Computed values

Compound & Space group & Case & Method & Remark & Result \\
\hline
trigonal C1 Ge2 Si2 Sn1 & P3m1 & - & optB86b-vdW & - & calculated band gap 0.00 eV \\
trigonal Al2 N1 P1 & P3m1 & -2.25% biaxial strain in the (10-10) plane & DFT (LDA) & without LO-TO splitting & top optical phonon 684 cm-1 \\